Computed values

r2SCAN+rVV10+SOC run on Rh1 Sr1 Zn1(100) (space group P4/nmm), 9.0 Å thick film (remark: doubtful) finished: D(E) averaged from about 0.2 eV below to about 0.2 eV above EF = 0.308 states/eV per atom
OFR2 run on Au4 Y1 Zn3 (space group R-3m), Zr incorporated on the Y sublattice, 1 of 4 replaced finished: D(E) averaged from about 0.4 eV below to about 0.4 eV above EF = 0.374 states/eV per atom
DFT-PBEsol run on C4 Mo1 Ti1 Zr2 (space group R3m), Ge incorporated on the C sublattice (next to 3 Mo and 3 Zr), 1 of 16 replaced (remark: doubtful: the cell, or its vacuum, may be too small for this result) finished: substitutional energy = 1.79 eV
DFT (LDA) run on YSc2Ir3 (space group P4/mmm), (101) surface, 12.3 Å film finished: work function = 3.05 eV
DFT-r2SCAN run on V8Ru (space group I4/mmm), (110) surface, 6.3 Å film finished: E_surf = 3.02 J/m2
r2SCAN+rVV10 run on Ag1 Sc1 Se3 Sr1 (space group Cmcm) (remark: doubtful: it includes the strain energy of another functional's geometry) finished: formation energy per atom = -1.61 eV per atom
DFT (LDA) run on Hf1 S4 Se2 Sn2 (space group C2/m), free-standing 2D crystal, 2-layer slab (remark: doubtful: the gap is so narrow that the bands may be inverted) finished: conduction-band effective mass = 0.58 m0
r2SCAN+rVV10 run on Ni3 Ti5 (space group P4/mmm) finished: formation energy per atom = -0.29 eV per atom
PBEsol+DMFT run on Mo2 Se2 Te4 V1 (space group P3m1) finished: long-time d-shell moment in the paramagnet (maximum over sites) = 0.733 μ_B, maximum instantaneous local moment of a d shell = 1.914 μ_B
DFT (LDA) run on Sn4GeSi7 (space group Cm), neutral Si vacancy (site 2 of 7), 36-atom cell finished: D(E) averaged from about 0.4 eV below to about 0.4 eV above EF = 0.175 states/eV per atom
GAM run on Br3 Cs1 In1(10-10) (space group R-3), 4.7 Å thick film finished: electron affinity χ = 3.38 eV
MS1 run on Au3 Hf3 Ir2 (space group P-62m) (remark: doubtful) finished: D(E) averaged from about 0.4 eV below to about 0.4 eV above EF = 0.467 states/eV per atom
DFT-r2SCAN run on C3 Si11 (space group Cm) finished: a-axis length = 6.076 angstrom, b-axis lattice constant = 3.508 angstrom, unit cell dimension c = 20.98 angstrom
DFT-HSE06 run on Mo2STe3 (space group Pmm2) finished: theoretical largest Eg near the Fermi energy = 0.793 eV, theoretical energy gap between occupied and unoccupied states = 0.793 eV
HSEsol run on Cr1 V11(010) (space group Cmmm), 18.8 Å thick film finished: theoretical energy band gap = 0.00 eV
MACE-MPA-0 (machine-learned potential) run on Co1 Mo2 Ni1 (space group I4/mmm), neutral vacant Mo site, 32-atom supercell, referenced to the pure elements finished: energy of formation = 1.71 eV